Calculated properties

Within r2SCAN+rVV10, a surface Hf atom (bonded to 6 O, and to Cl of the adsorbate; 1.3 Å below the adsorbate-free surface's top heavy atom; one of 3 alike) beside reacted SOCl2 (split into ClOS (on Hf and O) and Cl (on Hf)) on bare monoclinic HfO2(-111) (coverage 0.76 per nm²) (remark: other products may be lower) is found to have a shortest Hf-O bond distance of 2.04 Å, a largest bond length d(Hf–O) of 2.19 Å and a Hf–Cl bond length to the adsorbate of 2.63 Å.